(101)-oriented alpha-cristobalite SiO2 with 4.9 Q3 Si-OH surface sites per nm², band of the Si-O stretch of O bonded to Hf and Si (mixed with the Hf-O stretch of O bonded to Hf and Si; one mode per cell) at the reacting site after the step O-HfCl3* + H2O2 → O-HfCl2(OOH)* + HCl (earlier: HfCl4 binds at O-H and loses Cl as HCl), cell area 1.6 nm² / PBEsol (remark: the product may have lower forms) / average length of the bonds undergoing the stretching vibration: 1.629 Å
bare Ru(0001), band of the C-H stretch of CH3 bonded to C (the 3rd highest in wavenumber of 3 such; one mode per cell) at the reacting site after the step Cu(acac)2 → Cu(acac)* + acac*, 1.0 nm² cell / r²SCAN+rVV10 (remark: the product may have lower forms) / average length of the bonds undergoing the stretching vibration: 1.126 Å / bond-parallel Cartesian force constant k_∥ between the two bonded atoms: 21.7 eV/Å²
OH-covered monoclinic HfO2(-111) (2.3 terminal OH nm⁻², 2.3 bridging OH nm⁻²), band of the Mo-O stretch of OH bonded to Mo (one mode per cell) at the reacting site after the step O-MoO2Cl* + H2O → O-MoO2(OH)* + HCl (earlier: MoO2Cl2 binds at O-H and loses Cl as HCl), cell area 1.3 nm² / PBEsol (remark: the product may have lower forms) / average length of the bonds undergoing the stretching vibration: 1.871 Å
(0001)-oriented β-Si3N4 with 6.0 NH2 and 6.0 NH surface species per nm², band of the symmetric N-H stretch of NH2 bonded to Hf (the higher in wavenumber of 2 such; one mode per cell) at the reacting site after the step N-H* + N-Hf(NH2)3* → (N)2Hf(NH2)2* + NH3 (earlier: HfCl4 binds at N-H and loses Cl as HCl, then NH3 replaces the grafted group's Cl with NH2, releasing HCl (three times)), cell area 1.5 nm² / r²SCAN+rVV10 (remark: the product may have lower forms) / average length of the bonds undergoing the stretching vibration: 1.012 Å / bond-parallel Cartesian force constant k_∥ between the two bonded atoms: 41.7 eV/Å²
a-InGaZnO4 with 6.9 surface OH sites per nm², band of the O-H stretch of hydrogen-bonded OH bonded to Ga and In (the higher in wavenumber of 2 such; one mode per cell) at the reacting site before the step O-H* + O-SiH2(NEt2)* → (O)2SiH2* + HNEt2 (earlier: SiH2(NEt2)2 binds at O-H and loses NEt2 as HNEt2), cell area 1.2 nm² / r²SCAN+rVV10 (remark: one small patch, and a learned potential made the glass) / average length of the bonds undergoing the stretching vibration: 0.981 Å / bond-parallel Cartesian force constant k_∥ between the two bonded atoms: 41.0 eV/Å² / H···O hydrogen-bond length: 1.84 Å